According to PBEsol, CdLi3 in No. 225 (+0.75% uniaxial strain along [111]) has an a of 6.574 angstrom, a crystal density of 3.115 g cm⁻³, an average nearest-neighbour interatomic distance of 2.841 angstrom, a shortest Li–neighbor distance in the first coordination shell of 2.840 angstrom, a maximum first-shell bond length around lithium of 2.866 angstrom and a mean transverse strain ε_trans of -0.174 %.
At the PBEsol level, Ge3Si in P3m1 (-0.75% biaxial strain in the (0001) plane) shows an a of 3.936 angstrom, a unit-cell parameter c of 13.05 angstrom, a crystal density of 4.667 g cm⁻³, an average nearest-neighbour interatomic distance of 2.415 angstrom, a shortest Ge–neighbor distance in the first coordination shell of 2.403 angstrom and a maximum first-shell bond length around germanium of 2.467 angstrom.